Calculated properties

Crystal  Symmetry  Method  Remark  Result
Zr₄Fe₂N  Fd-3m, #227  DFT (r2SCAN)  -  Zr RMS displacement per axis at 0 K 0.036 Å; Fe RMS displacement per axis at 0 K 0.047 Å; N RMS displacement per axis at 0 K 0.053 Å
Ca2Cu2Ga  Immm  DFT (r2SCAN)  -  Ca RMS displacement per axis at 0 K 0.054 Å; Cu RMS displacement per axis at 0 K 0.050 Å; Ga RMS displacement per axis at 0 K 0.047 Å
ZnMn4O8  R-3m  r²SCAN+U  -  Zn RMS displacement per axis at 0 K 0.045 Å; Mn RMS displacement per axis at 0 K 0.039 Å; O RMS displacement per axis at 0 K 0.052 Å
Mn₂Co₂₁B₆  Fm-3m, #225  DFT (r2SCAN)  -  Mn RMS displacement per axis at 0 K 0.043 Å; Co RMS displacement per axis at 0 K 0.040 Å; B RMS displacement per axis at 0 K 0.060 Å
C9H7NO4Zn  C2/c  r²SCAN+rVV10  -  N RMS displacement per axis at 0 K 0.054 Å; H RMS displacement per axis at 0 K 0.147 Å; Zn RMS displacement per axis at 0 K 0.046 Å; C RMS displacement per axis at 0 K 0.059 Å; O RMS displacement per axis at 0 K 0.064 Å
body-centered cubic rubidium  -  DFT (r2SCAN)  At 298 K the displacement of Rb is too large for harmonic theory to hold  Rb RMS displacement per axis at 0 K 0.088 Å
Ba₂HfSnO₆  Fm-3m, #225  DFT (r2SCAN)  -  Ba RMS displacement per axis at 0 K 0.035 Å; Hf RMS displacement per axis at 0 K 0.026 Å; Sn RMS displacement per axis at 0 K 0.028 Å; O RMS displacement per axis at 0 K 0.059 Å
FeBr₂·4H₂O  P2₁/c, #14  r²SCAN+U+rVV10  -  Fe RMS displacement per axis at 0 K 0.053 Å; O RMS displacement per axis at 0 K 0.080 Å; H RMS displacement per axis at 0 K 0.159 Å; Br RMS displacement per axis at 0 K 0.054 Å
NaSm₃GeS₇  P6₃, #173  DFT (r2SCAN)  -  Na RMS displacement per axis at 0 K 0.059 Å; Sm RMS displacement per axis at 0 K 0.036 Å; Ge RMS displacement per axis at 0 K 0.040 Å; S RMS displacement per axis at 0 K 0.051 Å
Bi₂GeO₅  Cmc2₁, #36  DFT (r2SCAN)  -  Bi RMS displacement per axis at 0 K 0.032 Å; Ge RMS displacement per axis at 0 K 0.036 Å; O RMS displacement per axis at 0 K 0.062 Å
ZnN₄H₈Cl₂  C2/m, #12  r²SCAN+rVV10  -  Zn RMS displacement per axis at 0 K 0.052 Å; N RMS displacement per axis at 0 K 0.066 Å; H RMS displacement per axis at 0 K 0.137 Å; Cl RMS displacement per axis at 0 K 0.062 Å
alpha-BaCaAlF₇  -  DFT (r2SCAN)  -  Ba RMS displacement per axis at 0 K 0.039 Å; Ca RMS displacement per axis at 0 K 0.047 Å; Al RMS displacement per axis at 0 K 0.045 Å; F RMS displacement per axis at 0 K 0.064 Å
Lu₃AlO₆  Cmc2₁, #36  DFT (r2SCAN)  -  Lu RMS displacement per axis at 0 K 0.029 Å; Al RMS displacement per axis at 0 K 0.042 Å; O RMS displacement per axis at 0 K 0.053 Å
okayamalite (Ca₂SiB₂O₇)  -  DFT (r2SCAN)  -  Ca RMS displacement per axis at 0 K 0.045 Å; Si RMS displacement per axis at 0 K 0.039 Å; B RMS displacement per axis at 0 K 0.051 Å; O RMS displacement per axis at 0 K 0.052 Å
BiInO₃ (bismuth indate)  Pnma, #62  DFT (r2SCAN)  -  Bi RMS displacement per axis at 0 K 0.032 Å; In RMS displacement per axis at 0 K 0.033 Å; O RMS displacement per axis at 0 K 0.061 Å
beta-MoSi2  P6222  DFT (r2SCAN)  -  Mo RMS displacement per axis at 0 K 0.029 Å; Si RMS displacement per axis at 0 K 0.045 Å
cubic perovskite cesium calcium hydride  -  DFT (r2SCAN)  -  Cs RMS displacement per axis at 0 K 0.047 Å; Ca RMS displacement per axis at 0 K 0.054 Å; H RMS displacement per axis at 0 K 0.163 Å
Ca4SbNTe  Cmcm  r²SCAN+rVV10  -  Ca RMS displacement per axis at 0 K 0.052 Å; Sb RMS displacement per axis at 0 K 0.039 Å; N RMS displacement per axis at 0 K 0.059 Å; Te RMS displacement per axis at 0 K 0.040 Å
I-copper tungsten sulfide  -  r²SCAN+rVV10  -  Cu RMS displacement per axis at 0 K 0.051 Å; W RMS displacement per axis at 0 K 0.032 Å; S RMS displacement per axis at 0 K 0.053 Å
Ba₄SrO₅  I4/m, #87  DFT (r2SCAN)  -  Ba RMS displacement per axis at 0 K 0.039 Å; Sr RMS displacement per axis at 0 K 0.043 Å; O RMS displacement per axis at 0 K 0.071 Å
Fr2AgCmCl6  Fm-3m  r²SCAN+rVV10  -  Fr RMS displacement per axis at 0 K 0.047 Å; Ag RMS displacement per axis at 0 K 0.049 Å; rms vibrational amplitude of curium atoms along a single axis at 0 K 0.035 Å; Cl RMS displacement per axis at 0 K 0.072 Å
BiSb₃Te₆  R-3m, #166  r²SCAN+rVV10  -  Bi RMS displacement per axis at 0 K 0.039 Å; Sb RMS displacement per axis at 0 K 0.045 Å; Te RMS displacement per axis at 0 K 0.042 Å
hexagonal lanthanum oxide  -  DFT (r2SCAN)  -  La RMS displacement per axis at 0 K 0.033 Å; O RMS displacement per axis at 0 K 0.063 Å
Cs₃Ca₂MgCl₉  P-3m1, #164  r²SCAN+rVV10  -  Cs RMS displacement per axis at 0 K 0.051 Å; Ca RMS displacement per axis at 0 K 0.051 Å; Mg RMS displacement per axis at 0 K 0.059 Å; Cl RMS displacement per axis at 0 K 0.067 Å